DFT results

r2SCAN run on Sc3Co4P4 (space group Immm, No. 71) finished: EFG tensor eigenvalue Vzz for Co = -3.38 ×10²¹ V/m², η of the EFG at Co = 0.90, Co quadrupolar coupling constant CQ (absolute value) = 34.3 MHz, position of the highest-frequency peak in the cobalt NQR spectrum = 6.72 MHz
r2SCAN run on Ce(CO3)2 (space group I-42d, No. 122) finished: EFG tensor eigenvalue Vzz for Ce = -19.9 ×10²¹ V/m², η of the EFG at Ce = 0.00, EFG tensor eigenvalue Vzz for C = 2.65 ×10²¹ V/m², η of the EFG at C = 0.10
r2SCAN run on Y2ScGa2 (space group P4/mbm) finished: EFG tensor eigenvalue Vzz for Ga = -3.20 ×10²¹ V/m², η of the EFG at Ga = 0.14, Ga quadrupolar coupling constant CQ (absolute value) = 13.2 MHz, position of the highest-frequency peak in the gallium NQR spectrum = 6.64 MHz
r2SCAN+rVV10 run on Cs10Te4S (space group I4/m) finished: EFG tensor eigenvalue Vzz for Te = 0.68 ×10²¹ V/m², η of the EFG at Te = 0.87, EFG tensor eigenvalue Vzz for S = 0.041 ×10²¹ V/m², η of the EFG at S = 0.00, S quadrupolar coupling constant CQ (absolute value) = 0.068 MHz, position of the highest-frequency peak in the sulfur NQR spectrum = 0.034 MHz